Simulation summary

Within r2SCAN, an In atom (neighbours O at 2.06, 2.08, 2.19 and 2.27 Å; H at 1.85 Å; nearest metal In at 3.13 Å; 1.85 Å from the defect) at an O vacancy holding two H (charge +2; as one H on metal and a hydroxyl; the missing O was bonded to 2 In and 1 Zn; nearest metals In at 2.0 Å, In at 2.3 Å, Zn at 2.7 Å, Ga at 3.4 Å and Ga at 3.6 Å) in am-InGaZnO₄ (remark: such values missed their lab check, which had only other elements; a learned potential made the glass; the structure isn't a minimum in HSE06) is found to have a nuclear quadrupole interaction constant C_Q(¹¹⁵In) of -164 MHz and a η_Q of 0.47.